DFT results

rev-vdW-DF2 gives dissociation of adsorbed cyclo[CH(SiI$_{2}$)CHCHCHCH] into adsorbed cyclo[CH(SiI)CHCHCHCH] and adsorbed I on the Ni/Si-terminated NiSi(010) slab (axis convention b < a < c) a d(I–Si) at the transition state for the bond being cleaved of 3.40 Å, an abs(ν$_{imag}$) at the TS, rigid slab of 32 1/cm, a net QTAIM charge on the adsorbate in the transition state of -1.24 e and a zero-point energy contribution to the forward activation barrier of -0.01 eV.